Computed values

At the r²SCAN+rVV10 level, the reaction [C3H7O]* + HfCp(NMe2)3 → NMe2* + [C3H7O]Hf(C5H5)(NMe2)2 (HfCp(NMe2)3 = (cyclopentadienyl)tris(dimethylamido)hafnium) at a full inhibitor layer of isopropanol (bound by iPrOH → C3H7O* + ½ H2; 3.4 per nm²), less one molecule per cell, on bare Cu(111) slab (lateral cell area: 1.48 nm²) (remark: not checked against measurements) shows an energy change of reaction from isolated reactants to adsorbed products of -0.86 eV and an energy of the separated products relative to the separated reactants of 0.08 eV.
According to optB88-vdW//r²SCAN+rVV10, the reaction Hf(NMe2)4 → C8H23HfN4* + H* (by C-H scission; Hf(NMe2)4 = tetrakis(dimethylamido)hafnium) at a full inhibitor layer of (diethylamino)trimethylsilane (bound by SiMe3(NEt2) → SiC7H18N* + ½ H2; 1.9 per nm²), less one molecule per cell, on bare Ru(0001) (1.57 nm² cell) (remark: not checked against measurements) has an energy change of reaction from isolated reactants to adsorbed products of -3.40 eV.
According to rev-vdW-DF2//r²SCAN+rVV10, the reaction O-H* + Hf(NO3)4 → O-Hf(NO3)3* + HNO3 at a full inhibitor layer of acetylacetone (enol) (bound by Hacac + OH* → C5H7O2* + H2O; 3.3 per nm²) on amorphous HfO2 with 6.7 OH per nm² (1.19 nm² cell) (remark: not checked against measurements; one patch of a glass that a learned potential made; the inhibitors move aside, over an unknown barrier) has an energy change of reaction from isolated reactants to adsorbed products of 0.06 eV and an energy of the separated products relative to the separated reactants of 0.77 eV.
At the rev-vdW-DF2//r²SCAN+rVV10 level, the reaction C2H2N3* + H2 → triazole + H* at a full inhibitor layer of 1,2,4-triazole (bound by triazole → C2H2N3* + ½ H2; 5.6 per nm²) on clean TiN(100) (lateral cell area: 1.78 nm²) (remark: r2SCAN+rVV10 missed its lab check on layers' densities and losses) shows an energy change of reaction from isolated reactants to adsorbed products of 0.77 eV, an energy of the separated products relative to the separated reactants of 1.84 eV and a byproduct desorption energy, E_des of 1.06 eV.
At the optB88-vdW//r²SCAN+rVV10 level, the reaction MoF6 → MoF6* (between the inhibitors) at a full inhibitor layer of butanal (bound by butanal → C4H7O* + ½ H2; 5.9 per nm²), less one molecule per cell, on bare Mo(110) slab (lateral cell area: 1.54 nm²) (remark: not checked against measurements; other bonds change too) shows an energy change of reaction from isolated reactants to adsorbed products of -2.60 eV.
According to optB88-vdW//r²SCAN+rVV10, the reaction N-H* + Co(iPr-amd)2 → N-Co(iPr-amd)* + HiPr-amd (Co(iPr-amd)2 = bis(N,N'-diisopropylacetamidinato)cobalt) on amorphous Si3N4 with 4.3 NH2 and 4.3 NH per nm² (2.33 nm² cell) (remark: not checked against measurements; its edge-sharing tetrahedra may be unusually reactive; one patch of a glass that a learned potential made; the slab has a lower form) has an energy change of reaction from isolated reactants to adsorbed products of -1.43 eV, an energy of the separated products relative to the separated reactants of -0.17 eV, an overall reaction energy, separated reactants to separated products (annealed surface) of -0.33 eV and a byproduct desorption energy, E_des of 1.25 eV.
At the rev-vdW-DF2//r²SCAN+rVV10 level, the reaction Cl* + Hf(MeCp)2Me(OMe) → OMe* + Hf(MeCp)2MeCl (Hf(MeCp)2Me(OMe) = methoxo(methyl)bis(methylcyclopentadienyl)hafnium) on α-cristobalite SiO2(101) with 4.9 Cl per nm² (1.63 nm² cell) (remark: not checked against measurements) shows an energy change of reaction from isolated reactants to adsorbed products of -1.06 eV, an energy of the separated products relative to the separated reactants of -0.69 eV and a byproduct desorption energy, E_des of 0.38 eV.
At the optB88-vdW//r²SCAN+rVV10 level, the reaction MoCl5 → MoCl4* + Cl* at a full inhibitor layer of bis(dimethylamino)dimethylsilane (bound by SiMe2(NMe2)2 + H* → SiC4H12N* + C2H7N; 2.0 per nm²) on amorphous MoO3 with 4.1 OH per nm² (a model of molybdenum's native oxide) (1.46 nm² cell) (remark: not checked against measurements; a product has no bond to the surface, and might desorb; a surface atom is drawn up, over an unknown barrier; one patch of a glass that a learned potential made) shows an energy change of reaction from isolated reactants to adsorbed products of -1.58 eV.
According to rev-vdW-DF2//r²SCAN+rVV10, the reaction Y(MeCp)3 → C18H20Y* + H* (by C-H scission; Y(MeCp)3 = tris(methylcyclopentadienyl)yttrium) on bare W(110) slab (lateral cell area: 1.13 nm²) (remark: not checked against measurements) has a reaction energy with the products still adsorbed and the surface annealed, referenced to the separated reactants of -4.56 eV.
According to rev-vdW-DF2//r²SCAN+rVV10, the reaction [C5H14NSi]* + CoCp(CO)2 → C5H5* + [C5H14NSi]Co(CO)2* (CoCp(CO)2 = dicarbonyl(cyclopentadienyl)cobalt) at a full inhibitor layer of (dimethylamino)trimethylsilane (bound by SiMe3(NMe2) → SiC5H14N* + ½ H2; 2.0 per nm²) on bare Co(0001) slab (lateral cell area: 1.47 nm²) (remark: not checked against measurements) has an energy change of reaction from isolated reactants to adsorbed products of -1.11 eV.
According to r²SCAN+rVV10, the reaction C4H9S* + H2 → BuSH + H* at a full inhibitor layer of butanethiol (bound by BuSH + OH* → C4H9S* + H2O; 5.7 per nm²) on w-CoO(0001) with a bridging OH density of 5.7 × 10¹⁴ cm⁻² (Co native oxide model) (lateral cell area: 1.40 nm²) (remark: this method missed its lab check on layers' densities and losses; the reference surface relaxed to a lower form; the surface rearranged as it relaxed) has an energy of the separated products relative to the separated reactants of 1.83 eV.